First-principles data

amorphous-phase InGaZnO₄, Ga atom (bonded to 5 O; 3.71 Å from the defect) at interstitial H (charge +1; as a hydroxyl; nearest metals Ga at 2.5 Å, Zn at 2.6 Å, Zn at 2.7 Å, In at 2.7 Å and Zn at 3.1 Å) by r2SCAN (remark: such values missed their lab check; a learned potential made the glass) → quadrupole coupling C_Q of ⁷¹Ga 16.2 MHz, field-gradient asymmetry η 0.54